First-principles data

Cu(111) (clean) vs. a-SiO₂ (4.1 OH nm⁻²), initial uptake of (cyclopentadienyl)tris(dimethylamido)hafnium after the inhibitor 3-hexyne (100 Pa; a layer with a one-molecule gap in each cell wherever it stays), precursor partial pressure 10 Pa by transition-state theory on rev-vdW-DF2//r2SCAN+rVV10 (no better than guessing on published processes) (remark: this method missed its lab check on sticking probabilities; first steps on ideal surfaces, not a film's selectivity; one patch of a glass that a learned potential made; the slab has a lower form; this approach missed its lab check on selectivity; uptake on Cu(111) is rough) => log10 of the uptake rate ratio of Cu(111) to SiO₂ at 150 °C -1.6, log10 of the uptake rate ratio of Cu(111) to SiO₂ at 250 °C -8.5, log10 of the uptake rate ratio of Cu(111) to SiO₂ at 350 °C -3.1